{"compound": "Mg2CdS3", "space_group": "Cmc21, #36", "method": "r²SCAN", "V/N [Å^3/atom]": 23}
{"compound": "Ba3Al2Si3", "space_group": "R32", "method": "vdW-DF3-opt2", "V/N [Å^3/atom]": 30}
{"compound": "Cs2PbMgTe4", "space_group": "I-42m", "method": "r²SCAN+rVV10", "V/N [Å^3/atom]": 39}
{"compound": "NaCoPdO4", "space_group": "Imma, #74", "method": "r²SCAN", "V/N [Å^3/atom]": 11}
{"compound": "BiCuO2", "space_group": "Pbca, #61", "method": "r²SCAN+U", "V/N [Å^3/atom]": 18}
{"compound": "CsHgF4", "space_group": "C2/c, #15", "method": "r²SCAN+rVV10", "V/N [Å^3/atom]": 19}
{"compound": "CaC6", "space_group": "P6/mmm, #191", "method": "r²SCAN", "V/N [Å^3/atom]": 10}
{"compound": "Al2C", "space_group": "R-3m, #166", "method": "r²SCAN", "V/N [Å^3/atom]": 12}